| Compound | System | Functional | Remark | Result |
|---|---|---|---|---|
| monoclinic zirconia | Nb_Zr–O_i center, in the q = -1 charge state | r2SCAN | - | net atomic charge from Bader analysis for one Zr atom 2.6 Å from the center of the defect 2.66 e; net atomic charge from Bader analysis for one Zr atom 2.7 Å from the center of the defect 2.66 e; net atomic charge from Bader analysis for one O atom 3.1 Å from the center of the defect -1.37 e; ⟨q_Bader⟩ over 2 O atoms at 3.2 Å from the defect centre -1.34 e; ⟨q_Bader⟩ over 2 O atoms at 3.3 Å from the defect centre -1.33 e; ⟨q_Bader⟩ over 2 O atoms at 3.5 Å from the defect centre -1.29 e |
| amorphous Al2O3 surface at a coverage of 7.2 OH per nm² | Zr atom (bonded to 4 N, and to O of the surface) of intact adsorbed Zr(NMe2)4, adsorbed at a surface density of 0.45 × 10¹⁴ per cm² | r²SCAN on r²SCAN+rVV10 geometries | one small patch, and a learned potential made the glass; the surface is metastable, as it has a lower form; at best metastable, as a reacted form is lower | Bader charge on Zr in the ground state 2.37 e; Bader charge on Zr in the core-hole state, including the charge of the hole 2.28 e; increase in the adsorbate's Bader electron population with the core hole (an overestimate of the charge transfer) 0.12 |